Calculated properties

Within r²SCAN+rVV10, AgGaIBr3 (space group P1) is found to have a Bader partial charge averaged over Ag sites of 0.45 e, a Bader partial charge averaged over Ga sites of 1.31 e, a Bader partial charge averaged over I sites of -0.31 e and a Bader partial charge averaged over Br sites of -0.48 e. V7Ru (space group I4/mmm) was studied in r2SCAN, where its bulk modulus K equals 216 GPa. tetragonal CuTaTi (space group P4/nmm) was studied in r2SCAN, where its heat of formation equals -0.06 eV atom⁻¹. hexagonal Zn2Pd6Si (space group P-62m) was studied in r2SCAN, where its abs. cross section per particle volume (small sphere in water, 400–700 nm) equals 24 μm²/μm³ and its abs. cross section per particle volume (small sphere in water, 700–1350 nm) equals 4.9 μm²/μm³. tetragonal SnCs2I4 (space group I4/mmm) was studied in r²SCAN+rVV10, where its mean Bader atomic volume of cesium equals 43.4 Å³, its mean Bader atomic volume of tin equals 23.4 Å³ and its mean Bader atomic volume of iodine equals 55.6 Å³. orthorhombic InAg2Ac2 (space group Cmmm) was studied in r2SCAN, where its ε_2 at 3 eV excluding the intraband (Drude) term equals 9.0 and its ε_2 at 5 eV excluding the intraband (Drude) term equals 4.5. monoclinic V2TiAg2Te6 (space group C2/m) was studied in r²SCAN+rVV10, where its number of electrons in occupied 4d states per Ag atom equals 9.9, its DOS-weighted average of E − E_F over occupied Ag 4d states equals -4.35 eV, its number of electrons in occupied 3d states per Ti atom equals 2.7, its DOS-weighted average of E − E_F over occupied Ti 3d states equals -2.41 eV, its number of electrons in occupied 3d states per V atom equals 3.8 and its DOS-weighted average of E − E_F over occupied V 3d states equals -1.53 eV. monoclinic RhBiBr6 (space group C2) was studied in r²SCAN+rVV10, where its cell volume per atom equals 30.8 Å³ per atom.